DFT results

Crystal	Symmetry	Method	Result
YPd₄Sn	#55	r²SCAN	Y-4d N(E_F) per eV per Y atom 0.58; Pd-4d N(E_F) per eV per Pd atom 0.25; Sn-5s N(E_F) per eV per Sn atom 0.067; Sn-5p N(E_F) per eV per Sn atom 0.60
Ca2Rh3Ir	P63/mmc	r²SCAN	Ca-3d N(E_F) per eV per Ca atom 0.13; Rh-4d N(E_F) per eV per Rh atom 0.76; Ir-5d N(E_F) per eV per Ir atom 0.73
LaPd2SnSb	P4/nmm	r²SCAN	Sb-5p N(E_F) per eV per Sb atom 0.38
ordered CoIn₀.₅Ga₀.₅	#123	r²SCAN	Co-3d N(E_F) per eV per Co atom 0.66; In-5s N(E_F) per eV per In atom 0.016; In-5p N(E_F) per eV per In atom 0.16; Ga-4s N(E_F) per eV per Ga atom 0.016; Ga-4p N(E_F) per eV per Ga atom 0.11
Ni8Pt2Si	C2/m	r²SCAN	Ni-3d N(E_F) per eV per Ni atom 1.03; Pt-5d N(E_F) per eV per Pt atom 0.65; Si-3p N(E_F) per eV per Si atom 0.21
LaY₂Mg₃Ir₃	#38	r²SCAN	La-5d N(E_F) per eV per La atom 0.78; La-4f N(E_F) per eV per La atom 0.083; Y-4d N(E_F) per eV per Y atom 0.67; Ir-5d N(E_F) per eV per Ir atom 0.30
La2PdZn	P21/m	r²SCAN	La-5d N(E_F) per eV per La atom 1.12; La-4f N(E_F) per eV per La atom 0.11; Pd-4d N(E_F) per eV per Pd atom 0.14; Zn-3d N(E_F) per eV per Zn atom 0.010
CaMg₄Zn	#51	r²SCAN	Ca-3d N(E_F) per eV per Ca atom 0.66; Zn-3d N(E_F) per eV per Zn atom 0.004
Co2Pd2Pt5	P-1	r²SCAN	Co-3d N(E_F) per eV per Co atom 0.92; Pd-4d N(E_F) per eV per Pd atom 0.73; Pt-5d N(E_F) per eV per Pt atom 0.69
ThCo₂Ge₂	#139	r²SCAN	Th-6d N(E_F) per eV per Th atom 0.47; Th-5f N(E_F) per eV per Th atom 0.23; Co-3d N(E_F) per eV per Co atom 0.62; Ge-4s N(E_F) per eV per Ge atom 0.030; Ge-4p N(E_F) per eV per Ge atom 0.18
V6PdGe	Pm-3	r²SCAN	V-3d N(E_F) per eV per V atom 1.30; Pd-4d N(E_F) per eV per Pd atom 0.45; Ge-4s N(E_F) per eV per Ge atom 0.021; Ge-4p N(E_F) per eV per Ge atom 0.21
RuCuSb₆	#12	r²SCAN+rVV10	Ru-4d N(E_F) per eV per Ru atom 0.53; Cu-3d N(E_F) per eV per Cu atom 0.22; Sb-5s N(E_F) per eV per Sb atom 0.054; Sb-5p N(E_F) per eV per Sb atom 0.29
YPd₂In₃	#71	r²SCAN	Y-4d N(E_F) per eV per Y atom 0.74; Pd-4d N(E_F) per eV per Pd atom 0.19; In-5s N(E_F) per eV per In atom 0.064; In-5p N(E_F) per eV per In atom 0.45
CaPdAl₁₁	#12	r²SCAN	Ca-3d N(E_F) per eV per Ca atom 0.27; Pd-4d N(E_F) per eV per Pd atom 0.19; Al-3p N(E_F) per eV per Al atom 0.24
antiperovskite Sc₃InC	#221	r²SCAN	Sc-3d N(E_F) per eV per Sc atom 0.10; In-5s N(E_F) per eV per In atom 0.00; In-5p N(E_F) per eV per In atom 0.018; C-2p N(E_F) per eV per C atom 0.002
Hf5Mn4Cu	P4/mmm	r²SCAN	Hf-5d N(E_F) per eV per Hf atom 0.71; Mn-3d N(E_F) per eV per Mn atom 0.82; Cu-3d N(E_F) per eV per Cu atom 0.22